{"formula": "Co3NiCu3Hg", "sg": "P-6m2", "xc": "PET-OMat-S (machine-learned potential)", "volume per atom [A^3/atom]": 12.5}
{"formula": "AgAlOSe", "sg": "R3m", "xc": "PBE+D3(BJ)", "volume per atom [A^3/atom]": 16.8}
{"formula": "Ta₃S₄", "sg": "C2/m, #12", "xc": "PET-OMat-S (machine-learned potential)", "volume per atom [A^3/atom]": 17.5}
{"formula": "Sr2ZrTiO6", "sg": "I4/m", "xc": "DFT (PBE)", "volume per atom [A^3/atom]": 13.2}